Computed values

## CO₂ (carbon dioxide) [Pnma]
rev-vdW-DF2 results
D_calc: 1.56 g/cc
energy relative to the most stable decomposition products: 21 meV atom⁻¹
measured: CO2 (cubic, Pa-3): density 1.56 g/cm³ (194 K)

## Ca₂YMg₂Ge₂O₈(AsO₄) [I4₁/acd]
DFT (r2SCAN) results
D_calc: 4.46 g/cc
energy relative to the most stable decomposition products: -10 meV atom⁻¹
crystal binding energy relative to isolated atoms: 5.50 eV per atom

## Pt₃BiSb₂ [Cmcm]
DFT (PBEsol) results
D_calc: 13.50 g/cc
DOS at the Fermi level: 0.45 per eV per atom

## Pt₃AgSn₄ [P6₃/mmc]
BEEF-vdW results
D_calc: 10.93 g/cc
energy relative to the most stable decomposition products: 49 meV atom⁻¹
DOS at the Fermi level: 0.45 per eV per atom